Na2CaHfTe4 (P2/m), at 6 GPa / HSE06 / largest Hf–ligand distance in the first coordination shell 2.887 Å / change in cell volume -13.35 %
Cu2CdHfSe2Te2 (Fmm2, #42), -0.5% biaxial strain in the (001) plane / r2SCAN / largest Hf–ligand distance in the first coordination shell 2.737 Å / strain along the (001) plane normal 0.661 %
monoclinic HfO2 (P21/c), -1% biaxial strain in the (010) plane / r2SCAN / largest Hf–ligand distance in the first coordination shell 2.215 Å / strain along the (010) plane normal 0.772 %
HfNi5 (Cmmm, #65), -1.5% biaxial strain in the (100) plane / r2SCAN / largest Hf–ligand distance in the first coordination shell 2.593 Å / strain along the (100) plane normal 1.782 %
Sc3HfZr2Ni6 (C2/m, #12), +2% biaxial strain in the (001) plane / r2SCAN / largest Hf–ligand distance in the first coordination shell 2.808 Å / strain along the (001) plane normal -2.255 %
HfTiSi2O8 (C222, #21), -1.5% uniaxial strain along [010] / r2SCAN / largest Hf–ligand distance in the first coordination shell 2.102 Å / average transverse strain 0.483 %
Sr2Hf3O8 (C2/m, #12), at 3 GPa / r2SCAN / largest Hf–ligand distance in the first coordination shell 2.203 Å / change in cell volume -2.435 %